Simulation summary

When Zn at the Σ5 (210)[001] symmetric tilt grain boundary in fcc Rh (substituting on the most open Rh site, one solute atom per 0.81 nm²) is calculated with r2SCAN (remark: this method missed its lab check), the solute binding energy relative to a substitutional site in bulk Rh, negative if bound is -0.10 eV.